Simulation summary

| formula | symmetry | system | functional | remark | isotropic hyperfine parameter a(⁶⁹Ga) [MHz] | axial hyperfine coupling constant b of ⁶⁹Ga (with A∥ = a + 2b) [MHz] |
|---|---|---|---|---|---|---|
| beta-Ga2O3 | C2/m, no. 12 | Cl-for-O substitution next to a Zn-for-Ga substitution, charge +1, spin 1/2, on the Ga site with 4 O at a mean 1.84 Å and the O site with 3 Ga at a mean 1.91 Å, about C1 symmetry, nucleus: Ga with 6 O at 1.92 to 2.08 Å, 2.01 Å from the atom with the most spin | DD-PBE0 on HSE06 geometries | the isotropic part lacks core polarization | -47.8 | -0.15 |
| wurtzite GaN | - | Sc-for-Ga substitution next to the Ga vacancy, charge 0, spin 3/2, about Cs symmetry, nucleus: Ga with 4 N at 1.92 to 1.95 Å, 1.92 Å from the atom with the most spin, mean of 2 alike | r²SCAN on HSE06 geometries | the isotropic part lacks core polarization; in a test radical the isotropic part was over 25% off the all-electron value | -34.6 | -0.25 |